{"formula": "w-CoO(0001) with a bridging OH density of 5.7 × 10¹⁴ cm⁻² (Co native oxide model)", "case": "reaction Ru(tmm)(CO)3 → C7H5O3Ru* + H* (by C-H scission, and then H2O leaves to the gas; Ru(tmm)(CO)3 = tricarbonyl(trimethylenemethane)ruthenium) at a full inhibitor layer of (dimethylamino)trimethylsilane (bound by SiMe3(NMe2) + H* → SiC3H9* + C2H7N; 2.8 per nm²), 1.40 nm² cell, gas at 10 Pa", "xc": "transition-state theory on r²SCAN+rVV10", "remark": "not checked against measurements; an unconfirmed saddle; with estimated vibrations", "log10 of the net rate per site in s⁻¹, ignoring competing reactions (150 °C)": -37.9, "log10 of the net rate per site in s⁻¹, ignoring competing reactions (250 °C)": -30.1, "log10 of the net rate per site in s⁻¹, ignoring competing reactions (350 °C)": -24.8}
{"formula": "a-Si3N4 surface at coverages of 4.3 nm⁻² for F and 4.3 nm⁻² for NH", "case": "reaction Ru(EtCp)2 → Ru(EtCp)* + EtCp* (opening one of the surface's Si-N bonds; Ru(EtCp)2 = bis(ethylcyclopentadienyl)ruthenium), 1.16 nm² cell", "xc": "r²SCAN+rVV10", "remark": "this method missed its lab check on barriers; crowded by its periodic images; its edge-sharing tetrahedra may be unusually reactive; one patch of a glass that a learned potential made; the slab has a lower form", "activation barrier (from the adsorbed state) [eV]": 2.97}
{"formula": "TiN(100) (clean surface)", "case": "reaction [C2H5S]* + Ru(EtCp)2 → EtCp* + [C2H5S]Ru(EtCp) (Ru(EtCp)2 = bis(ethylcyclopentadienyl)ruthenium) at a full inhibitor layer of ethanethiol (bound by EtSH → C2H5S* + ½ H2; 5.0 per nm²), 1.78 nm² cell, gas at 10 Pa", "xc": "transition-state theory on rev-vdW-DF2//r²SCAN+rVV10", "remark": "not checked against measurements; a higher saddle may lie on the way; no saddle was found; other bonds change too; the products lie above the transition state; with estimated vibrations", "log10 of the net rate per site in s⁻¹, ignoring competing reactions (150 °C)": -39.5, "log10 of the net rate per site in s⁻¹, ignoring competing reactions (250 °C)": -31.3, "log10 of the net rate per site in s⁻¹, ignoring competing reactions (350 °C)": -25.7}
{"formula": "pristine W(110)", "case": "reaction [C4H9S]* + Mo(C6H6)2 → [C4H9S]Mo(C6H6)* + C6H6 at a full inhibitor layer of butanethiol (bound by BuSH → C4H9S* + ½ H2; 6.1 per nm²), 1.48 nm² cell", "xc": "rev-vdW-DF2//r²SCAN+rVV10", "remark": "not checked against measurements; a structure isn't fully relaxed; from a constrained structure, not a true saddle", "transition-state energy (relative to the separated reactants) [eV]": 9.06}
{"formula": "non-crystalline SiO2 with 4.1 surface OH groups per square nanometer", "case": "reaction O-[C10H23Si]* + MoO2Cl2 → O-MoOCl2(O[C10H23Si])* at a full inhibitor layer of (dimethylamino)dimethyl(octyl)silane (bound by SiMe2(nOct)(NMe2) + H* → SiC10H23* + C2H7N; 2.8 per nm²), less one molecule per cell,, 1.45 nm² cell", "xc": "rev-vdW-DF2//r²SCAN+rVV10", "remark": "not checked against measurements; one patch of a glass that a learned potential made; the reference layer relaxed to a lower form; the slab has a lower form", "transition-state energy (relative to the separated reactants) [eV]": 1.24, "activation barrier (from the adsorbed state) [eV]": 1.73, "reaction energy (from the separated reactants to the adsorbed products) [eV]": -0.13}
{"formula": "non-crystalline HfO2 with 6.7 surface OH groups per square nanometer", "case": "(cyclopentadienyl)tris(dimethylamido)hafnium adsorbed on a full inhibitor layer of 1-octanethiol (bound by OctSH + OH* → C8H17S* + H2O; 4.2 per nm²), less one molecule per cell,, 1.19 nm² cell", "xc": "transition-state theory on HSE06-D3(BJ)//r²SCAN+rVV10", "remark": "not checked against measurements; one patch of a glass that a learned potential made; with estimated vibrations", "Arrhenius activation energy of molecular desorption (250 °C) [eV]": 0.75, "log10 of the rate constant of molecular desorption in s⁻¹ (150 °C)": 10.1, "log10 of the rate constant of molecular desorption in s⁻¹ (250 °C)": 11.9, "log10 of the rate constant of molecular desorption in s⁻¹ (350 °C)": 13.0}
{"formula": "pristine Cu(111)", "case": "trichloro(cyclopentadienyl)hafnium adsorbed on a full inhibitor layer of acetic acid (bound by AcOH → C2H3O2* + ½ H2; 6.7 per nm²), less one molecule per cell,, 1.48 nm² cell", "xc": "r²SCAN+rVV10", "remark": "not checked against measurements; the adsorbed precursor has a lower state, perhaps behind a barrier", "molecular adsorption energy (negative if bound) [eV]": -0.50}
{"formula": "Cl-terminated Si0.5Ge0.5(100)-(2×1) (one Cl per dimer atom)", "case": "reaction Cl* + Si3H8 → SiH3* + SiH2(SiH3)Cl, 1.22 nm² cell", "xc": "r²SCAN+rVV10", "remark": "not checked against measurements; one random arrangement of the alloy", "reaction energy (from the separated reactants to the adsorbed products) [eV]": -0.77, "reaction energy (from the separated reactants to the separated products) [eV]": -0.62, "desorption energy of the gaseous product [eV]": 0.15}
{"formula": "pristine Ru(0001)", "case": "reaction Ru(tmm)(CO)3 → Ru(tmm)(CO)2* + CO* (Ru(tmm)(CO)3 = tricarbonyl(trimethylenemethane)ruthenium) at a full inhibitor layer of 1-octanethiol (bound by OctSH → C8H17S* + ½ H2; 5.7 per nm²), less one molecule per cell,, 1.57 nm² cell", "xc": "r²SCAN+rVV10", "remark": "the inhibitors move aside, over an unknown barrier; the reference layer relaxed to a lower form", "Bader charge of the reacting C atom at the transition state [e]": 0.72}
{"formula": "non-crystalline Al2O3 with 7.2 surface OH groups per square nanometer", "case": "reaction O-H* + SiHCl3 → O-SiHCl2* + HCl, 1.11 nm² cell, gas at 10 Pa", "xc": "transition-state theory on HSE06-D3(BJ)//r²SCAN+rVV10", "remark": "r2SCAN+rVV10 missed its lab check on sticking probabilities; a lower path may exist; an adduct forms first, over the path's highest saddle; one patch of a glass that a learned potential made; other bonds change too; the slab has a lower form", "log10 of the reaction probability per collision (250 °C)": -0.8}